Calculated properties

| Crystal | Symmetry | Case | Functional | Remark | Result |
|---|---|---|---|---|---|
| hafnon (HfSiO4) | - | pair made of a substitutional aluminum impurity at the silicon site and a hydrogen interstitial, charge 0, atom: O with 1 H at 0.99 Å, 1 Al at 1.80 Å and 2 Hf at 2.20 to 2.40 Å, 1.0 Å from the defect | PBEsol ΔSCF on r²SCAN geometries | such values missed their lab check | core-level O 1s binding-energy shift (relative to the perfect crystal) 1.60 eV |
| a-In-Ga-O (cation ratio In:Ga = 1:5) | - | O atom (neighbours Ga at 1.84 Å (which has 4 O), Ga at 1.84 Å (4 O), In at 2.26 Å (6 O)), non-defective cell, melt-quench realization 3 | LAK ΔSCF on r²SCAN geometries | not checked against measurements; a learned potential made the glass | core-level O 1s binding-energy shift (relative to its element's mean in the defect-free film) -0.07 eV |
| a-Ga-Zn-O (cation ratio Ga:Zn = 1:1) | - | O atom (neighbours Zn at 1.94 Å (which has 4 O), Zn at 2.03 Å (4 O), Zn at 2.03 Å (4 O), Zn at 2.06 Å (3 O); 2.98 Å from the defect) at interstitial H (charge -1; as H on metal; nearest metals Zn at 1.7 Å, Zn at 1.8 Å, Zn at 2.3 Å, Zn at 2.4 Å and Zn at 2.7 Å) | HSE06 ΔSCF on r²SCAN geometries | not checked against measurements; a learned potential made the glass; usually not the lowest form at this charge; includes a lasting rearrangement of the glass; without the cell's charged background, about 0.2 eV higher per unit of positive charge | core-level O 1s binding-energy shift (relative to its element's mean in the defect-free film) -0.54 eV |
| 4H-SiC(1-100)/SiO2 interface structure | - | O atom (bonded to 1 C at 1.44 Å and 1 Si at 1.62 Å with an angle of 122°; 2.6 Å from the defect's centre; 1.0 Å into the amorphous SiO2 from the interface) at a Si dangling bond (backed by three C) (charge 0; spin moment 1 μB; 0.4 Å into the 4H-SiC from the interface) in a stack | r²SCAN ΔSCF on HSE06 geometries | atoms' shifts narrowly missed their lab check; one small model of the interface; the mean of any spin-split line | core-level O 1s binding-energy shift (relative to the mean line inside the amorphous SiO2 without the defect) -0.62 eV |
| clean a-HfO2 slab | - | O atom (in C5H7O2; bonded to C, and to Hf of the surface; one of 2 alike) of reacted acetylacetone (enol) (split into C5H7O2 (on Hf) and H (on O)), coverage 0.84 × 10¹⁴ cm⁻² | r²SCAN ΔSCF on r²SCAN+rVV10 geometries | not checked against measurements; one small patch, and a learned potential made the glass; other products may be lower | core-level O 1s binding-energy shift (relative to O bonded to C in gaseous Hacac) 0.40 eV; initial-state part of the O 1s shift (relative to O bonded to C in gaseous Hacac) 1.69 eV; final-state (screening) part of the O 1s shift (relative to O bonded to C in gaseous Hacac) -1.29 eV |
| SiO2 film on the Si(001) substrate | - | O atom (bonded to 2 Si at 1.64 to 1.65 Å with an angle of 153°; 3.9 Å from the defect's centre; 0.3 Å into the Si from the interface) at a Si dangling bond (backed by three Si, a model of the Pb1 centre) with added S (charge 0; spin moment 1 μB; 0.3 Å into the Si from the interface) in a stack | r²SCAN ΔSCF on HSE06 geometries | atoms' shifts narrowly missed their lab check; one small model of the interface; the mean of any spin-split line | core-level O 1s binding-energy shift (relative to the same atom without the defect) -0.08 eV |
| bixbyite In2O3 | Ia-3 | pair made of a substitutional germanium impurity at the indium site and a substitutional magnesium impurity at the indium site, charge 0, on the In site with 6 O at 2.18 Å and the In site with 6 O at 2.13 to 2.23 Å, atom: O with 1 Ge at 1.91 Å, 2 In at 2.17 to 2.23 Å and 1 Mg at 2.38 Å, 1.9 Å from the defect | HSE06 ΔSCF on r²SCAN geometries | such values missed their lab check | core-level O 1s binding-energy shift (relative to the perfect crystal) -0.04 eV |
| amorphous Al2O3 sandwiched between TaN(001) electrodes with 4.8 additional O atoms/nm² | - | O atom (bonded to 2 Al at 1.72 to 1.74 Å and 1 La at 2.36 Å; bonded to the added La; 2.8 Å into the amorphous Al2O3 from the electrode's outer plane) at La on Ta's site (0.8 Å outside the electrode's outer plane) in a stack | LAK ΔSCF on r²SCAN geometries | atoms' shifts narrowly missed their lab check; one small model of the interface; the stack has a lower, rebuilt form; includes a wider rearrangement of the stack; atoms move off their sites; the shift's zero is unsure by a few tenths of an eV | core-level O 1s binding-energy shift (relative to the mean line 3 to 5.5 Å from the metal in the amorphous Al2O3 without the defect) -0.73 eV |
| Cu(111) (clean surface) | - | O atom (bonded to C; one of 3 alike) of intact adsorbed tricarbonyl(1,3-cyclohexadiene)ruthenium, coverage 1.14 × 10¹⁴ cm⁻² | r²SCAN ΔSCF on r²SCAN+rVV10 geometries | not checked against measurements; partly dissociated, with a bond stretched by over 18%; at best metastable, as a reacted form is lower | core-level O 1s binding-energy shift (relative to O bonded to C in gaseous Ru(chd)(CO)3, after adding the adsorbate-free surface's work function) -2.40 eV; initial-state part of the O 1s shift (relative to O bonded to C in gaseous Ru(chd)(CO)3, after adding the adsorbate-free surface's work function) 0.23 eV; final-state (screening) part of the O 1s shift (relative to O bonded to C in gaseous Ru(chd)(CO)3, after adding the adsorbate-free surface's work function) -2.63 eV |
| a-Ga-Zn-O (cation ratio Ga:Zn = 2:1) | - | O atom (of a hydroxyl; neighbours Ga at 1.91 Å (which has 5 O), Zn at 1.94 Å (4 O); H at 0.975 Å; 0.97 Å from the defect) at interstitial H (charge +1; as a hydroxyl; nearest metals Zn at 2.3 Å, Ga at 2.4 Å, Ga at 2.9 Å, Zn at 3.0 Å and Ga at 3.1 Å) | HSE06 ΔSCF on r²SCAN geometries | a learned potential made the glass; includes a lasting rearrangement of the glass; without the cell's charged background, about 0.2 eV higher per unit of positive charge | core-level O 1s binding-energy shift (relative to its element's mean in the defect-free film) 1.22 eV |
| o-Hf0.5Zr0.5O2(100) on a-SiO2 | - | O atom (bonded to 2 Hf at 2.01 to 2.28 Å and 1 Zr at 2.09 Å; 3.2 Å from the defect's centre; 2.9 Å into the orthorhombic Hf0.5Zr0.5O2 from the interface) at an O vacancy (charge -2; 4.5 Å into the orthorhombic Hf0.5Zr0.5O2 from the interface) in a stack | HSE06 ΔSCF | atoms' shifts narrowly missed their lab check; one small model of the interface; the alloy is an ordered stand-in | core-level O 1s binding-energy shift (relative to the same atom without the defect) -0.40 eV |
| amorphous SiO2 with an amorphous Al2O3 overlayer | - | O atom (bonded to 1 H at 0.96 Å, 1 Si at 1.71 Å and 1 Al at 1.83 Å; bonded to the added H; 0.4 Å into the amorphous Al2O3 from the interface) at an O vacancy with added 2 H (charge +2; 0.4 Å into the amorphous Al2O3 from the interface) in a stack | PBEsol ΔSCF on HSE06 geometries | atoms' shifts narrowly missed their lab check; one small model of the interface; includes a wider rearrangement of the stack | core-level O 1s binding-energy shift (relative to the same atom without the defect) 2.66 eV; initial-state part of the O 1s shift (relative to the same atom without the defect) 2.29 eV; final-state (screening) part of the O 1s shift (relative to the same atom without the defect) 0.37 eV |